Compound	Symmetry	Case	Theory	Remark	Result
NaLiSn2Cl6	R3	-	HISS+SOC	-	c33 12.25 GPa; c44 4.39 GPa; νH 0.294; isotropic aggregate VP 2.364 km s⁻¹; speed of sound (shear waves, polycrystal) 1.277 km s⁻¹; Debye temperature derived from elastic moduli 138.6 K
RbSiH3	P21/m	-	r2SCAN meta-GGA	without LO-TO splitting	ω_max(Γ) 1955 1/cm
KBiSTe	#160	-	DFT (PBEsol)	-	atomic volume 31.0 A^3/atom
Nb-Cu compound NbCu₄	#87	-	PET-OMat-S (machine-learned potential)	-	atomic volume 13.2 A^3/atom
Al₇N₂P₄As	#160	-	DFT (PBEsol)	-	bulk modulus 96 GPa
Mn-Co-Al compound Mn₂CoAl	#216	-	WC	-	largest single-site spin moment (m_max) 3.335 Bohr magnetons
Pb₄Cd₂Se₅Te	#164	biaxially strained by +1.5% in the (0001) plane	DFT-LDA	-	calculated band gap Eg 0.29 eV
SrCu2In2	I4/mmm	-	AM05	-	formation energy -0.17 eV per atom